At the rev-vdW-DF2 level, the band of the symmetric C-H stretch of CH3 bonded to C (2 modes per cell) at the reacting site after the step O-H* + Hf(NEtMe)4 → O-Hf(NEtMe)3* + HNEtMe on amorphous SiO₂ surface with 4.1 OH groups per nm² (1.5 nm² supercell) (remark: one small patch, and a learned potential made the glass; the product may have lower forms) shows an average interatomic distance in the bonds that stretch of 1.102 Å.

According to DFT-PBEsol, the band of the symmetric C-H stretch of CH3 bonded to N (3 modes per cell) at the reacting site after the step O-H* + Hf(NEtMe)4 → O-Hf(NEtMe)3* + HNEtMe on (OH + H)/Si(100)-(2×1) with one pair on every dimer and all pairs oriented alike along the row (1.2 nm² supercell) (remark: the product may have lower forms) has an average interatomic distance in the bonds that stretch of 1.111 Å.